DFT results

| formula | symmetry | system | functional | remark | energy relative to the Im-3m order [meV/atom] |
|---|---|---|---|---|---|
| Cu4Pd3Pt | P4/mmm, tetragonal | P4/mmm atomic arrangement with 33% mixed pairs | vdW-DF-cx | doubtful: it includes the strain energy of another functional's geometry | 4.095 |